First-principles data

D022 niobium trialuminide, -2% biaxial strain in the (110) plane
functional: HSE06
density of states within about 0.2 eV of the Fermi level: 0.113 states/eV per atom
energy relative to the unstrained cell: 14.63 meV/atom
mean in-plane stress, positive in tension: -7.768 GPa

Mg2HfAl (P4/mmm)
functional: PBEsol
density of states within about 0.2 eV of the Fermi level: 0.429 states/eV per atom
mean Fermi velocity: 5.367 10⁵ m/s

S4 Sc5 Se1 (Immm), -0.5% uniaxial strain along [100]
functional: HSE06
density of states within about 0.2 eV of the Fermi level: 0.438 states/eV per atom
energy relative to the unstrained cell: 0.147 meV/atom
uniaxial stress, positive in tension: -0.424 GPa

HfTaSi2C4 (P3m1)
functional: LDA (VWN)
density of states within about 0.2 eV of the Fermi level: 0.368 states/eV per atom

Al3 Co4 Ta1 (P4/mmm)
functional: LDA+SOC
density of states within about 0.2 eV of the Fermi level: 0.429 states/eV per atom

Ag1 O6 Pd1 Pt2 (Cmmm), +2.4% biaxial strain in the (001) plane
functional: WC
density of states within about 0.2 eV of the Fermi level: 0.393 states/eV per atom

Fe2 Ni1 Pd3 Pt2 (Amm2)
functional: PBEsol
density of states within about 0.2 eV of the Fermi level: 1.052 states/eV per atom
spin polarisation near the Fermi level: -38.40 %
largest spin moment on one atom: 2.921 μB

Ti3Te4 (R-3m), on the lattice of Sn3Te4
functional: rev-vdW-DF2
density of states within about 0.2 eV of the Fermi level: 1.406 states/eV per atom
spin polarisation near the Fermi level: 76.79 %
largest spin moment on one atom: 1.304 μB

Mn1 Ni4 Y1 (F-43m)
functional: r2SCAN
density of states within about 0.2 eV of the Fermi level: 0.704 states/eV per atom
spin polarisation near the Fermi level: -66.10 %
largest spin moment on one atom: 4.085 μB

Hg2 Mg2 Se5 Sn1 (R3m)
functional: r2SCAN
density of states within about 0.2 eV of the Fermi level: 0.152 states/eV per atom

In4GeO3 (I4/mmm)
functional: MS-PBEl
density of states within about 0.2 eV of the Fermi level: 0.307 states/eV per atom

Al5 Co4 W1 (P4/mmm)
functional: PBEsol
density of states within about 0.2 eV of the Fermi level: 0.557 states/eV per atom
spin polarisation near the Fermi level: 8.31 %
shear modulus (Hill average): 73.82 GPa
Young's modulus (Hill average): 196.3 GPa
elastic constant C11: 321.6 GPa
elastic constant C12: 102.0 GPa

Co2 Fe5 Pt1 (R3m), +4.5% biaxial strain in the (0001) plane
functional: MVS
density of states within about 0.2 eV of the Fermi level: 0.688 states/eV per atom
spin polarisation near the Fermi level: -61.57 %
largest spin moment on one atom: 3.069 μB

C1 Ga2 V6 (I4/mmm), +0.75% biaxial strain in the (100) plane
functional: PBEsol
remark: doubtful: the cells may differ in a second way, such as a distortion that only some of them made, so their differences needn't come from the stated change
density of states within about 0.2 eV of the Fermi level: 0.791 states/eV per atom
energy relative to the unstrained cell: -0.508 meV/atom
mean in-plane stress, positive in tension: 0.163 GPa

CaPdIn6 (P4/mmm)
functional: PBEsol
density of states within about 0.2 eV of the Fermi level: 0.325 states/eV per atom

In1 Mn1 P1 Sr1 (P4/nmm)
functional: PBEsol
density of states within about 0.2 eV of the Fermi level: 0.751 states/eV per atom
spin polarisation near the Fermi level: -44.63 %
largest spin moment on one atom: 0.950 μB

Pt4GeTe5 (R-3m), -1.2% biaxial strain in the (11-20) plane
functional: HISS
density of states within about 0.2 eV of the Fermi level: 0.386 states/eV per atom

Co2 Ni1 Pt1 (Pmmm)
functional: r2SCAN
density of states within about 0.2 eV of the Fermi level: 0.791 states/eV per atom
mean Fermi velocity: 3.437 10⁵ m/s
spin polarisation near the Fermi level: -63.01 %
shear modulus (Hill average): 94.95 GPa
Young's modulus (Hill average): 249.7 GPa
largest spin moment on one atom: 2.089 μB

Pd3 S1 Se4 Te1 (P3m1), +1.5% biaxial strain in the (0001) plane, other dimensions held
functional: r2SCAN+D3(BJ)
density of states within about 0.2 eV of the Fermi level: 0.420 states/eV per atom
energy relative to the unstrained cell: 5.386 meV/atom
mean in-plane stress, positive in tension: 2.844 GPa

Cu4 Mg1 Sn1 (F-43m), -0.75% uniaxial strain along [001]
functional: r2SCAN
density of states within about 0.2 eV of the Fermi level: 0.140 states/eV per atom
energy relative to the unstrained cell: 0.399 meV/atom
uniaxial stress, positive in tension: -1.037 GPa

Cr1 Fe1 Ir2 (P2/m)
functional: r2SCAN
remark: doubtful
density of states within about 0.2 eV of the Fermi level: 0.793 states/eV per atom
spin polarisation near the Fermi level: -5.79 %
largest spin moment on one atom: 2.719 μB

Co4 Mn2 Pt3 (C2/m), -1.2% biaxial strain in the (001) plane
functional: PBEsol
density of states within about 0.2 eV of the Fermi level: 1.391 states/eV per atom
spin polarisation near the Fermi level: -9.43 %
largest spin moment on one atom: 2.877 μB
energy relative to the unstrained cell: 2.532 meV/atom
mean in-plane stress, positive in tension: -2.661 GPa

Sc4BiS3 (I4/mmm)
functional: r2SCAN
density of states within about 0.2 eV of the Fermi level: 0.472 states/eV per atom

Mo1 Pt1 S6 V1 (Cm), on the lattice of PtVMoSe6
functional: r2SCAN+rVV10
density of states within about 0.2 eV of the Fermi level: 0.416 states/eV per atom